Computed values

formula	symmetry	system	theory	remark	result
4H-SiC	P63mc	Cr on Si's site, in its lowest form at each charge	HSE06	not checked against measurements	relaxation volume in charge state +1 with the Fermi level at the valence band maximum 1.0 Å^3; ΔV_rel (q = +1, E_F = E_C) 1.4 Å^3; gradient of formation energy against tensile biaxial strain, (001) plane, charge +1, p-type limit (E_F at VBM) -65 meV/%; rate of change of the formation energy with uniaxial-stress tensile strain along [100], q = +1, Fermi energy at the valence band edge, lowest value over orientations -29 meV/%; upper limit over orientations of the formation energy vs. tensile strain slope, uniaxial stress along [100], charge +1, Fermi energy at the valence band edge -18 meV/%
Si	-	vacancy-Ge pair (Va_Si–Ge_Si), most stable geometry for each charge state	HSE06	the spin is unsure	relaxation volume in charge state 0 -20.4 Å^3; min. slope of formation energy vs. (001) biaxial tensile strain across orientational variants of the defect, charge 0 38 meV/%; maximum dE_f/dε over defect orientations for biaxial tensile strain in the (001) plane, charge state 0 396 meV/%; strain derivative of the defect formation energy for uniaxial stress along [110] (tensile strain positive), charge state 0, minimum over defect orientations 16 meV/%; strain derivative of the defect formation energy for uniaxial stress along [110] (tensile strain positive), charge state 0, maximum over defect orientations 187 meV/%
monoclinic HfO2	P21/c	O-Ti pair (O_i–Ti_Hf), most stable geometry for each charge state	r2SCAN	not checked against measurements	relaxation volume in charge state 0 -3.3 Å^3; slope of the defect formation energy versus biaxial strain in the (001) plane (tensile positive) for charge state 0 82 meV/%; slope of defect formation energy vs. axial tensile strain, uniaxial stress in the [100] direction, q = 0 58 meV/%